Within r²SCAN, Ba2Tl2O5 (Ima2) (+1.2% biaxial strain in the (001) plane) is found to have a lowest zone-center optical phonon frequency (negative if imaginary) of -314.1 cm^-1.

Li<sub>3</sub>AgSi<sub>2</sub>O<sub>6</sub> (P2<sub>1</sub>, No. 4) was studied in SevenNet-0 (machine-learned potential) (remark: without LO-TO splitting), where its ω<sub>max</sub>(Γ) equals 984 cm^-1.

Within PBEsol, Cs2SrZn2S4 (C2/m) is found to have a volume per atom of 27.0 Å^3/atom.

Within r²SCAN, CsScS<sub>2</sub> (P6<sub>3</sub>/mmc, No. 194) (uniaxial strain ε = -3% along [1-100]) is found to have a lowest zone-center optical phonon frequency (negative if imaginary) of 48.23 cm^-1.

Ba<sub>2</sub>SrH<sub>3</sub>O<sub>3</sub>Br<sub>3</sub> (R3, No. 146) (uniaxial strain ε = +2% along [11-20]) was studied in PBEsol (remark: without LO-TO splitting), where its ω<sub>max</sub>(Γ) equals 3586 cm^-1.

Within r2SCAN+D4, Cd<sub>2</sub>SiS<sub>4</sub> (I-42m, No. 121) (uniaxial strain ε = +1% along [100]) is found to have a mean high-frequency relative permittivity of 4.849 and a direction-averaged n(0) of 2.202.

Within HSE06, ordered Cs<sub>0.5</sub>Rb<sub>0.5</sub>VAs<sub>2</sub> (F-43m, No. 216) is found to have a volume per atom of 35.6 Å^3/atom.

Y<sub>6</sub>WO<sub>12</sub> (R-3, No. 148) (uniaxial strain ε = +2.4% along [0001]) was studied in HSE06+BSE, where its electron–hole binding energy of the lowest direct excitonic state equals 1.137 eV, its lowest optically allowed excitonic transition energy equals 4.126 eV and its refractive index n at 589 nm with electron-hole interaction equals 2.151.

Within HSEsol, Ca<sub>3</sub>GaN<sub>3</sub> (P4/mmm, No. 123) is found to have a theoretical E<sub>g</sub> of 0.00 eV.

La<sub>2</sub>PtSi<sub>3</sub> (Imm2, No. 44) was studied in PBEsol, where its volume per atom equals 21.2 Å^3/atom.

Y<sub>2</sub>HfN (Immm, No. 71) (same cell size and shape as Sc<sub>2</sub>HfN) was studied in r²SCAN, where its lowest zone-center optical phonon frequency (negative if imaginary) equals 134.6 cm^-1.

Within r²SCAN, ordered HgS<sub>0.2</sub>Te<sub>0.8</sub> (R3m, No. 160) is found to have an enthalpy of formation of -0.18 eV per atom.

LuTaO<sub>4</sub> (P2/c, No. 13) was studied in HSE06, where its shortest Lu–X distance (X in the first shell) equals 2.203 angstrom and its first-shell Lu bond distance (max.) equals 2.975 angstrom.

Fe<sub>5</sub>NiGa<sub>2</sub> (I4/mmm, No. 139) (-2% biaxial strain parallel to (100)) was studied in optB86b-vdW, where its net magnetic moment μ equals 1.46 μB per atom.

Within r2SCAN+rVV10, V<sub>10</sub>CoNi (C2/m, No. 12) is found to have an enthalpy of formation of -0.07 eV per atom.

Within SevenNet-l3i5 (machine-learned potential), ZrWCoSi2 (I-4m2) (remark: without LO-TO splitting) is found to have an ω<sub>max</sub>(Γ) of 501 cm^-1.

LaHfGa<sub>2</sub> (Cmmm, No. 65) was studied in PBEsol (remark: doubtful: it relaxed to a cell whose proportions differ from the given one's by over 8%), where its electronic density of states near the Fermi level (within about 0.4 eV) equals 0.791 states/eV per atom and its highest zone-center phonon frequency of the computed cell equals 185.6 cm^-1.

LaBiRuAlO<sub>6</sub> (R3, No. 146) (external pressure of 6 GPa) was studied in r²SCAN (remark: doubtful: two programs disagree under PBEsol), where its shortest Bi–X distance (X in the first shell) equals 2.361 angstrom and its first-shell Bi bond distance (max.) equals 2.396 angstrom.

Al<sub>5</sub>P<sub>3</sub>NSb (R3m, No. 160) was studied in PET-OMat-S (machine-learned potential), where its enthalpy of formation equals -0.41 eV per atom.

Within r²SCAN, LaLiZn<sub>2</sub>Al (Imm2, No. 44) is found to have a volume per atom of 20.3 Å^3/atom.

Ti<sub>2</sub>PdAu (Fm-3m, No. 225) was studied in HSE06, where its electronic density of states near the Fermi level (within about 0.2 eV) equals 1.149 states/eV per atom and its mean Fermi speed equals 3.387 10⁵ m/s.

Within MACE-MPA-0 (machine-learned potential), Ti<sub>3</sub>Ni<sub>3</sub>In<sub>2</sub>Ga (Amm2, No. 38) is found to have an enthalpy of formation of -0.36 eV per atom.

ScAuO<sub>3</sub> (Cmmm, No. 65) was studied in PBEsol (remark: doubtful), where its static dielectric constant κ equals 18.9.

ordered CdS<sub>0.75</sub>Se<sub>0.25</sub> (Amm2, No. 38) was studied in DD-RSH-CAM, where its theoretical min. direct gap equals 2.322 eV.